Computed values

rhombohedral ordered Ga0.2Al0.8As0.2Sb0.8 (R3m, No. 160), P atom occupying a Sb lattice site (P_Sb) (site 3 of 4), 1 in 28 by r2SCAN+SOC (remark: doubtful: it includes the strain energy of another functional's geometry) => substitutional energy -0.72 eV